Computed values

Crystal & Symmetry & System & Theory & Remark & Theoretical band gap [eV] & expt. \\
\hline
ordered W0.25Mo0.75S2 & #25 & +3% biaxial strain in the (010) plane, other dimensions held & PBE+D3(BJ) & - & 0.5 & - \\
Al2InN3 & #156 & - & PBEsol & - & 1.0 & - \\
MgO3Si & #44 & - & HSE06 & - & 6.6 & MgO3Si (enstatite, Pbca): band gap 8.8 eV (300 K, normal-incidence specular reflectance) \\
spinel CdSe4Y2 & - & - & HSE06@PBE & - & 1.5 & - \\
GaAl3As4 & Cm & - & HSE06@PBE & - & 2.1 & Ga0.25Al0.75As (alloy, F-43m): band gap 2.0 eV (300 K, indirect, Schottky barrier photoresponse) \\
Pd3Ti2 & #63 & +2.4% shear strain between [010] and [001] & PBEsol & - & 0.0 & - \\
N4Si2Zr & #160 & +2.4% biaxial strain in the (0001) plane & PBEsol & doubtful & 2.2 & - \\
LaLi2In & Fm-3m & at 0.5 GPa & r2SCAN & - & 0.0 & - \\
ordered In0.75Ga0.25Te0.5Se0.5 & #5 & -0.8% uniaxial strain along [001] & HSE06 & - & 0.7 & - \\
W3Mo2 & C2/m & -1% biaxial strain in the (010) plane & PBEsol & - & 0.0 & - \\
spinel CdS4Y2 & #227 & +1% biaxial strain in the (001) plane & HSE06@PBE & - & 2.1 & - \\
ordered Cd0.2Hg0.2Zn0.6Te & #8 & Cm order with 33% unlike pairs & PBEsol & - & 0.6 & - \\